When trigonal Ga2Al4N3As3 in P3m1 is calculated with r²SCAN, the ΔHf is -0.5 eV atom⁻¹. When orthorhombic selenium dioxide in Pmc21 (+2% uniaxial strain parallel to [010]) is calculated with LDA, the calculated smallest valence-to-conduction band gap at the same k-point is 3.998 eV. When Rb2Cu2SSe in Amm2 (on the lattice of Cs2Cu2SSe) is calculated with TASK, the calculated smallest valence-to-conduction band gap at the same k-point is 2.514 eV. We ran PBEsol on cubic Li3VSe4 in P-43m and found that its static dielectric constant κ is 5. When monoclinic Li2SnGeSe3S in Cm (+1.6% biaxial strain parallel to (100), zero out-of-plane strain) is calculated with r²SCAN, the frequency of the lowest Γ-point optical mode (negative values denote imaginary frequencies) is 39.60 1/cm, the orientationally averaged electronic relative permittivity εr,∞ is 7.142 and the static refractive index n(0) averaged over directions is 2.672. When tetragonal LiIn2AsTe2 in I-4m2 is calculated with r²SCAN, the directionally averaged hole effective mass (harmonic mean) is 0.276 m0. When tetragonal Mg2Cd3Te5 in I-4m2 (+2.4% uniaxial strain parallel to [100]) is calculated with r²SCAN+D4 (remark: without LO-TO splitting), the top zone-centre optical mode is 275 1/cm. We ran HSE06 on trigonal Ta2Os in P-3m1 (remark: without LO-TO splitting) and found that its top zone-centre optical mode is 209 1/cm. When tetragonal BaSrNi2Si2 in P4mm is calculated with HSE06, the elastic modulus C33 is 31.94 GPa, the elastic modulus C44 is 11.71 GPa, the polycrystalline Poisson's ratio ν (Hill average) is 0.260, the longitudinal sound speed in the polycrystalline material is 3.444 km/s, the shear sound speed (polycrystalline) is 1.962 km/s and the θD from elastic constants is 221.8 K. When SrCaCd2 in Fm-3m is calculated with HSE06, the ΔHf is -0.3 eV atom⁻¹. We ran PET-MAD-S 1.6 (machine-learned potential) on tetragonal CaPdAu6 in I4/mmm (remark: without LO-TO splitting) and found that its top zone-centre optical mode is 242 1/cm. We ran r²SCAN on rhombohedral CdSiF6 in R-3 and found that its static dielectric constant κ is 5. When rhombohedral Ge3Si in R3m (+2% biaxial strain parallel to (0001)) is calculated with LDA, the strain energy per atom is 9.490 meV per atom and the average in-plane stress (σxx + σyy)/2 (tensile > 0) is 3.330 GPa. When tetragonal PbHg2Zn2Se5 in I-4m2 is calculated with PBEsol, the ΔHf is -0.4 eV atom⁻¹. When trigonal SnIn4Se7 in P-3m1 is calculated with r²SCAN+rVV10, the mass per unit volume is 6.101 g cm⁻³, the mean NN distance is 2.748 Å, the lattice parameter a is 3.996 Å, the c-axis length is 22.26 Å and the mean In-site bond distance (CN = 6) is 2.805 Å. When tetragonal Cd8SeTe7 in P-42m is calculated with Stillinger-Weber (force field) (remark: without LO-TO splitting), the top zone-centre optical mode is 226 1/cm.